YMn2Ga4 (space group I4/mmm) by DFT (r2SCAN) → field gradient Vzz (Y) 5.58 ×10²¹ V/m², field gradient's asymmetry (Y) 0.00, field gradient Vzz (Mn) -6.70 ×10²¹ V/m², field gradient's asymmetry (Mn) 0.00, quadrupole coupling size (Mn) 53.4 MHz, highest NQR line (Mn) 16.0 MHz
Sr2Cu4AgAs3 (space group P-4m2) by DFT (r2SCAN) → field gradient Vzz (Sr) 1.80 ×10²¹ V/m², field gradient's asymmetry (Sr) 0.11, quadrupole coupling size (Sr) 13.2 MHz, highest NQR line (Sr) 2.21 MHz, field gradient Vzz (Ag) 10.1 ×10²¹ V/m², field gradient's asymmetry (Ag) 0.00
SrAg3S3 (space group R-3) by DFT (r2SCAN) → field gradient Vzz (S) -2.74 ×10²¹ V/m², field gradient's asymmetry (S) 0.56, quadrupole coupling size (S) 4.60 MHz, highest NQR line (S) 2.42 MHz
Gd3Ni6Ga2 (space group Im-3m) by DFT (r2SCAN) → field gradient Vzz (Gd) 14.7 ×10²¹ V/m², field gradient's asymmetry (Gd) 0.00, quadrupole coupling size (Gd) 451 MHz, highest NQR line (Gd) 226 MHz, field gradient Vzz (Ni) -2.78 ×10²¹ V/m², field gradient's asymmetry (Ni) 0.18
Ni12CuGe3 (space group P4/mmm) by DFT (r2SCAN) → field gradient Vzz (Cu) -0.18 ×10²¹ V/m², field gradient's asymmetry (Cu) 0.00, quadrupole coupling size (Cu) 0.933 MHz, highest NQR line (Cu) 0.466 MHz
CeNpAsO (space group P21) by r2SCAN+rVV10 → field gradient Vzz (As) 3.30 ×10²¹ V/m², field gradient's asymmetry (As) 0.81, quadrupole coupling size (As) 24.8 MHz, highest NQR line (As) 13.7 MHz, field gradient Vzz (O) -0.76 ×10²¹ V/m², field gradient's asymmetry (O) 0.91
LiBi(CO3)2 (space group R-3) by DFT (r2SCAN) → field gradient Vzz (Li) -0.023 ×10²¹ V/m², field gradient's asymmetry (Li) 0.00, quadrupole coupling size (Li) 0.022 MHz, highest NQR line (Li) 0.011 MHz, field gradient Vzz (Bi) -5.01 ×10²¹ V/m², field gradient's asymmetry (Bi) 0.00
V2CrIr5 (space group Pbam) by DFT (r2SCAN) → field gradient Vzz (V) -0.58 ×10²¹ V/m², field gradient's asymmetry (V) 0.14, quadrupole coupling size (V) 0.724 MHz, highest NQR line (V) 0.155 MHz, field gradient Vzz (Cr) 2.03 ×10²¹ V/m², field gradient's asymmetry (Cr) 0.35
RbAu4In2 (space group I4/mcm) by DFT (r2SCAN) → field gradient Vzz (Rb) 9.07 ×10²¹ V/m², field gradient's asymmetry (Rb) 0.00, quadrupole coupling size (Rb) 29.3 MHz, highest NQR line (Rb) 14.6 MHz, field gradient Vzz (In) -14.1 ×10²¹ V/m², field gradient's asymmetry (In) 0.42
CsGaAl2I8 (space group R-3) by r2SCAN+rVV10 → field gradient Vzz (Cs) -0.90 ×10²¹ V/m², field gradient's asymmetry (Cs) 0.00, quadrupole coupling size (Cs) 0.075 MHz, highest NQR line (Cs) 0.016 MHz, field gradient Vzz (Ga) -0.181 ×10²¹ V/m², field gradient's asymmetry (Ga) 0.00
CmAt3 (space group R-3) by r2SCAN+rVV10 → field gradient Vzz (At) -32.3 ×10²¹ V/m², field gradient's asymmetry (At) 0.20
Sc4Ni3Zn (space group P4/mmm) by DFT (r2SCAN) → field gradient Vzz (Sc) 0.29 ×10²¹ V/m², field gradient's asymmetry (Sc) 0.13, quadrupole coupling size (Sc) 1.56 MHz, highest NQR line (Sc) 0.333 MHz
Rh4Pt2Sn2B (space group I4/mmm) by DFT (r2SCAN) → field gradient Vzz (Rh) -3.84 ×10²¹ V/m², field gradient's asymmetry (Rh) 0.31, field gradient Vzz (Sn) -3.94 ×10²¹ V/m², field gradient's asymmetry (Sn) 0.00, field gradient Vzz (B) 0.20 ×10²¹ V/m², field gradient's asymmetry (B) 0.00
AuIn4 (space group Ccce) by DFT (r2SCAN) → field gradient Vzz (In) 6.30 ×10²¹ V/m², field gradient's asymmetry (In) 0.67, quadrupole coupling size (In) 118 MHz, highest NQR line (In) 18.8 MHz
BaAg2CrSe4 (space group I222) by r2SCAN+rVV10 → field gradient Vzz (Ag) -11.4 ×10²¹ V/m², field gradient's asymmetry (Ag) 0.36, field gradient Vzz (Ba) -3.42 ×10²¹ V/m², field gradient's asymmetry (Ba) 0.51, quadrupole coupling size (Ba) 19.5 MHz, highest NQR line (Ba) 10.2 MHz
CsRb2HgF6 (space group P21/c) by DFT (r2SCAN) → field gradient Vzz (Cs) -7.80 ×10²¹ V/m², field gradient's asymmetry (Cs) 0.82, quadrupole coupling size (Cs) 0.647 MHz, highest NQR line (Cs) 0.129 MHz, field gradient Vzz (Rb) 4.62 ×10²¹ V/m², field gradient's asymmetry (Rb) 0.60